First-principles data

Calculations on a Hf atom (bonded to 4 Cl, and to 2 F of the surface) of intact adsorbed HfCl4 on F-terminated m-HfO2(-111) (18.3 F nm⁻²) (surface concentration Γ = 0.76 nm⁻²) with r2SCAN ΔSCF on r2SCAN+rVV10 geometries (remark: not checked against measurements; the surface is metastable, as it has a lower form; partly dissociated, with a bond stretched by over 18%; a bond of the surface opens; less sure for a transition metal in a compound) yield a Hf 4f7/2 chemical shift referenced to the hafnium atom bonded to 4 Cl in the free HfCl4 molecule of -0.61 eV, an initial-state contribution to the Hf 4f7/2 core-level shift relative to Hf bonded to 4 Cl in gas-phase HfCl4 of 0.29 eV and an electronic relaxation part of the hafnium 4f7/2 XPS shift, referenced to Hf attached to 4 Cl in HfCl4 vapour of -0.90 eV.